formula	symmetry	system	theory	remark	E_surf [J m-2]
ScInN2	I41/amd	(001) surface, 6.8 Å film	PET-OMAD-S (machine-learned potential)	-	1.1
Hf2CN	Pmmn	(010) surface plane, t_film = 6.9 Å	DFT-PBE	-	1.6
ordered Cd0.2Zn0.8S0.2Se0.8	Imm2	(100) surface plane, t_film = 4.0 Å	DFT-PBEsol	-	0.3
Mg6SeTe5	P-3m1	(10-10) surface plane, t_film = 3.6 Å	revPBE	doubtful: it includes the strain energy of another functional's geometry	0.4
ordered Cd0.5Zn0.5Se0.5Te0.5	R3m	(11-20) surface plane, t_film = 8.6 Å	rev-vdW-DF2+U	doubtful: it includes the strain energy of another functional's geometry	0.4
PtPdGeSi	Pmn21	(100) surface plane, t_film = 5.4 Å	DFT-PBE	-	1.2
PtSn4	Ccce	(001) surface plane, t_film = 6.5 Å	DFT-r2SCAN	doubtful: it includes the strain energy of another functional's geometry	0.6
rock-salt lutetium nitride	-	(001) surface plane, t_film = 14.1 Å	MACE-MPA-0 (machine-learned potential)	-	1.1